{"compound": "reaction Si2H6* → 2 SiH3* on Si-terminated PtSi(011) (axes b < a < c) precovered with 5.1 F per nm²", "system": "1.58 nm² cell", "method": "harmonic transition-state theory on r2SCAN+rVV10//rev-vdW-DF2", "remark": "the same calculation in rev-vdW-DF2 missed its lab check on clean surfaces' barriers; it may split as it lands; only an estimate, as no saddle converged", "log10(kf/s⁻¹) at 200 °C": -9.1, "log10(kf/s⁻¹) at 300 °C": -5.3, "log10(kf/s⁻¹) at 400 °C": -2.6}
{"compound": "the reaction CHCHC* → C2H2* + C* on Rh(100)", "method": "harmonic transition-state theory on RPBE//rev-vdW-DF2", "log10(kf/s⁻¹) at 200 °C": 9.3, "log10(kf/s⁻¹) at 300 °C": 10.0, "log10(kf/s⁻¹) at 400 °C": 10.4, "300 °C reverse rate constant per site at unit coverages, log10(k/s⁻¹)": 0.1}
{"compound": "surface reaction Ni(CH3N(CH2)CH2CH2N(CH3)CH3)Cl2(ads) → NiCl2(ads) + CH3N(CH2)CH2CH2N(CH3)CH3(ads) on Al-terminated Ni2Al3(10-11)", "method": "harmonic transition-state theory on rev-vdW-DF2", "remark": "this method missed its lab check on barriers", "log10(kf/s⁻¹) at 200 °C": 7.2, "log10(kf/s⁻¹) at 300 °C": 8.3, "log10(kf/s⁻¹) at 400 °C": 9.0, "300 °C reverse rate constant per site at unit coverages, log10(k/s⁻¹)": 4.1}
{"compound": "reaction Ni(iPr-dad)* → Ni* + iPr-dad* on Ni/Si-terminated NiSi(111)", "system": "iPr-dad: 1,4-diisopropyl-1,4-diazabutadiene", "method": "harmonic transition-state theory on rev-vdW-DF2", "remark": "this method missed its lab check on barriers; the saddle has no imaginary mode on a rigid slab", "log10(kf/s⁻¹) at 200 °C": 2.4}
{"compound": "reaction MoHCp(CO)3* → MoHCp(CO)2* + CO* on Mo(110) precovered with 11.4 O per nm²", "system": "1.75 nm² cell", "method": "harmonic transition-state theory on optB88-vdW//rev-vdW-DF2", "remark": "the same calculation in rev-vdW-DF2 missed its lab check on clean surfaces' barriers; a bond is so stretched that an adsorbate may be little more than its pieces; it may split as it lands; the layer has a lower arrangement that the search missed; may be too fast, as any rise to the separated fragments isn't counted", "log10(kf/s⁻¹) at 200 °C": 7.3, "log10(kf/s⁻¹) at 300 °C": 8.2, "log10(kf/s⁻¹) at 400 °C": 8.8}
{"compound": "reaction Zr(cyclo[CCHCHCHCH])Cl3* → ZrCl3* + cyclo[CCHCHCHCH]* on Si-terminated ZrSi2(021) (axes c < a < b)", "method": "harmonic transition-state theory on RPBE//rev-vdW-DF2", "remark": "close to its periodic image, so may depend on the cell's size; DFT didn't follow the whole path", "log10(kf/s⁻¹) at 200 °C": 1.4, "log10(kf/s⁻¹) at 300 °C": 3.2, "log10(kf/s⁻¹) at 400 °C": 4.5, "300 °C reverse rate constant per site at unit coverages, log10(k/s⁻¹)": 4.3}
{"compound": "reaction Ir(EtCp)(cod)* → Ir(cyclo[C(CH2CH2)CHCHCHCH])(cod)* + H* on Ir(100)", "system": "cod: 1,5-cyclooctadiene", "method": "harmonic transition-state theory on rev-vdW-DF2", "remark": "this method missed its lab check on barriers", "log10(kf/s⁻¹) at 200 °C": 8.7, "log10(kf/s⁻¹) at 300 °C": 9.4, "log10(kf/s⁻¹) at 400 °C": 9.9, "log10 of the reaction probability per gas-surface collision at 300 °C": 0.0}
{"compound": "the reaction HCOOH* → CHOH* + O* on Ru(10-15) precovered with 1.8 PhEt per nm²", "system": "1.69 nm² cell, PhEt: ethylbenzene", "method": "harmonic transition-state theory on r2SCAN+rVV10//rev-vdW-DF2", "remark": "the same calculation in rev-vdW-DF2 missed its lab check on clean surfaces' barriers; an adsorbed state may be short-lived", "log10(kf/s⁻¹) at 200 °C": 4.1, "log10(kf/s⁻¹) at 300 °C": 5.5, "log10(kf/s⁻¹) at 400 °C": 6.6}
{"compound": "the reaction NiCp(NO)* + H* → Ni(NO)* + CpH* on Ni(111)", "method": "harmonic transition-state theory on rev-vdW-DF2", "remark": "this method missed its lab check on barriers; the path's real top is probably higher; only an estimate, as no saddle converged", "log10 of the forward reaction rate per site in s⁻¹ at unit coverages and 200 °C": 0.1, "log10 of the forward reaction rate per site in s⁻¹ at unit coverages and 300 °C": 2.3, "log10 of the forward reaction rate per site in s⁻¹ at unit coverages and 400 °C": 3.8}
{"compound": "CH2C(CH)CH2* dissociation to CH2C(CH)CH* + H* on the RuAl(110) surface exposing both Al and Ru", "method": "harmonic transition-state theory on optB88-vdW//rev-vdW-DF2", "remark": "the same calculation in rev-vdW-DF2 missed its lab check on barriers", "log10(kf/s⁻¹) at 200 °C": 7.1, "log10(kf/s⁻¹) at 300 °C": 8.1, "log10(kf/s⁻¹) at 400 °C": 8.9, "300 °C reverse rate constant per site at unit coverages, log10(k/s⁻¹)": 8.3}
{"compound": "the reaction AlI* → Al* + I* on Al/Rh-terminated RhAl(110) precovered with 8.9 O per nm²", "system": "1.01 nm² cell", "method": "harmonic transition-state theory on RPBE//rev-vdW-DF2", "remark": "the surface itself rearranges; may include a further rebuilding of the surface", "log10(kf/s⁻¹) at 200 °C": 0.2, "log10(kf/s⁻¹) at 300 °C": 2.3, "log10(kf/s⁻¹) at 400 °C": 3.8, "300 °C reverse rate constant per site at unit coverages, log10(k/s⁻¹)": 5.8}
{"compound": "reaction HfCp2(NH)Cl2* → Hf(HCl)Cp2NCl* on Hf/N-terminated HfN(100)", "method": "harmonic transition-state theory on optB88-vdW//rev-vdW-DF2", "remark": "the same calculation in rev-vdW-DF2 missed its lab check on barriers; the path's real top is probably higher; probably too high; only an estimate, as no saddle converged", "log10(kf/s⁻¹) at 200 °C": -18.2, "log10(kf/s⁻¹) at 300 °C": -12.4, "log10(kf/s⁻¹) at 400 °C": -8.4, "log10 of the reverse rate constant in s⁻¹ at 300 °C": 8.7}
{"compound": "dissociation of adsorbed BF3 into adsorbed BF2 and F on Pt(111)", "method": "harmonic transition-state theory on optB88-vdW//rev-vdW-DF2", "remark": "the same calculation in rev-vdW-DF2 missed its lab check on barriers", "log10(kf/s⁻¹) at 200 °C": -3.4, "log10(kf/s⁻¹) at 300 °C": -0.8, "log10(kf/s⁻¹) at 400 °C": 1.0, "300 °C reverse rate constant per site at unit coverages, log10(k/s⁻¹)": 11.0, "log10 of the reaction probability per gas-surface collision at 300 °C": -13.2}
{"compound": "reaction Al(iPr-amd)I* → AlI* + iPr-amd* on Al/Cu-terminated η2-CuAl(001) (axes b < c < a)", "system": "iPr-amd: N,N'-diisopropylacetamidinate", "method": "harmonic transition-state theory on rev-vdW-DF2", "remark": "this method missed its lab check on barriers", "log10(kf/s⁻¹) at 200 °C": 1.9, "log10(kf/s⁻¹) at 300 °C": 4.1, "log10(kf/s⁻¹) at 400 °C": 5.6, "300 °C reverse rate constant per site at unit coverages, log10(k/s⁻¹)": 4.0}
{"compound": "surface reaction Al(C2H5)3* → Al(C2H5)2* + C2H5* over Al-terminated D0_23-ZrAl3(110)", "method": "harmonic transition-state theory on optB88-vdW//rev-vdW-DF2", "remark": "the same calculation in rev-vdW-DF2 missed its lab check on barriers; it probably has a faster way to split; the saddle is mainly another motion than the bond's breaking; a reactant or product has no intact minimum; further bonds break past the saddle", "log10(kf/s⁻¹) at 200 °C": 12.4, "log10(kf/s⁻¹) at 300 °C": 12.4, "log10(kf/s⁻¹) at 400 °C": 12.5, "log10 of the reaction probability per gas-surface collision at 300 °C": 0.0}
{"compound": "CH2CHCH2* → CH2CHCH* + H* on the Al-terminated NiAl(100) surface", "method": "harmonic transition-state theory on r2SCAN+rVV10//rev-vdW-DF2", "remark": "the same calculation in rev-vdW-DF2 missed its lab check on barriers", "log10(kf/s⁻¹) at 200 °C": 1.0, "log10(kf/s⁻¹) at 300 °C": 3.2, "log10(kf/s⁻¹) at 400 °C": 4.8, "300 °C reverse rate constant per site at unit coverages, log10(k/s⁻¹)": 2.5}
{"compound": "reaction AlH3(N(CH3)3)* → AlH2(N(CH3)3)* + H* on Al-terminated Al3Ta(110) precovered with 7.2 CH3 per nm²", "system": "1.4 nm² cell", "method": "harmonic transition-state theory on RPBE//rev-vdW-DF2", "remark": "an adsorbed state may be short-lived; the layer has a lower arrangement that the search missed; only an estimate, as no saddle converged; may be too fast, as any rise to the separated fragments isn't counted; the reactant is unbound in this method, so this means little", "log10(kf/s⁻¹) at 200 °C": 11.7, "log10(kf/s⁻¹) at 300 °C": 11.9, "log10(kf/s⁻¹) at 400 °C": 12.0}
{"compound": "dissociation of adsorbed PF3 into adsorbed PF2 and F on Mo/Si-terminated tetragonal MoSi2(110)", "method": "harmonic transition-state theory on optB88-vdW//rev-vdW-DF2", "remark": "the same calculation in rev-vdW-DF2 missed its lab check on barriers", "log10(kf/s⁻¹) at 200 °C": 4.6, "log10(kf/s⁻¹) at 300 °C": 6.0, "log10(kf/s⁻¹) at 400 °C": 6.9, "300 °C reverse rate constant per site at unit coverages, log10(k/s⁻¹)": 7.7, "log10 of the reaction probability per gas-surface collision at 300 °C": 0.0}
{"compound": "the reaction RuF* → Ru* + F* on Ru/Si-terminated CsCl-type RuSi(110) precovered with 14.4 Ru per nm²", "system": "0.97 nm² cell", "method": "harmonic transition-state theory on rev-vdW-DF2", "remark": "this method missed its lab check on clean surfaces' barriers; the surface itself rearranges; the program warned about an electronic state", "log10(kf/s⁻¹) at 200 °C": 5.0, "log10(kf/s⁻¹) at 300 °C": 6.3, "log10(kf/s⁻¹) at 400 °C": 7.2, "300 °C reverse rate constant per site at unit coverages, log10(k/s⁻¹)": 5.4}
{"compound": "H loss from Ta(CH3O)4(NH3)* to give Ta(CH3O)4(NH2)* and H* on the N-terminated (10-11) facet of epsilon-TaN", "method": "harmonic transition-state theory on optB88-vdW//rev-vdW-DF2", "remark": "the same calculation in rev-vdW-DF2 missed its lab check on barriers", "log10(kf/s⁻¹) at 200 °C": 4.1, "log10(kf/s⁻¹) at 300 °C": 5.7, "log10(kf/s⁻¹) at 400 °C": 6.8}
{"compound": "splitting of surface-bound CH3CH2C into surface-bound CH3CHC and one hydrogen adatom on the silicon/titanium-terminated (131) face of C54 TiSi2 (a-axis shortest, c-axis longest)", "method": "harmonic transition-state theory on optB88-vdW//rev-vdW-DF2", "remark": "the same calculation in rev-vdW-DF2 missed its lab check on barriers", "log10(kf/s⁻¹) at 200 °C": 7.3, "log10(kf/s⁻¹) at 300 °C": 8.4, "log10(kf/s⁻¹) at 400 °C": 9.2, "300 °C reverse rate constant per site at unit coverages, log10(k/s⁻¹)": 9.0}
{"compound": "surface step cyclo-CH2CHCHCH2CHCHCHCH* → cyclo-CCH2CHCHCHCHCH2CH* + H* on θ-CuAl2(101) (Al/Cu termination)", "method": "harmonic transition-state theory on rev-vdW-DF2", "remark": "this method missed its lab check on barriers; the surface itself rearranges", "log10(kf/s⁻¹) at 200 °C": 2.6, "log10(kf/s⁻¹) at 300 °C": 4.4, "log10(kf/s⁻¹) at 400 °C": 5.7, "300 °C reverse rate constant per site at unit coverages, log10(k/s⁻¹)": 3.6}